DFT results

1. Sc4Pd2NiZn (R-3m): PBEsol lowest zone-center optical phonon frequency (negative if imaginary) 63.96 cm^-1
2. Ni5AsTe2 (Fmmm): r2SCAN+D3(BJ) unit-cell parameter a 5.250 angstrom, b-axis length 5.256 angstrom, lattice parameter c 18.46 angstrom, calculated density 8.132 g cm⁻³, average nearest-neighbor distance 2.462 angstrom
3. KIBr6 (P-1), neutral bromine monovacancy (V_Br) (next to 1 I), 24-atom cell, from the pure elements: HSE06 (remark: doubtful: it includes the strain energy of another functional's geometry) formation energy 0.74 eV
4. KF (Pm-3m), fluorine-site bromine (Br_F), 1 in 16: MS2 calculated largest energy gap near the Fermi level 6.362 eV, calculated energy separation between the highest filled and lowest empty states 6.362 eV [experiment: undoped KF (Fm-3m): band gap 10.8 eV]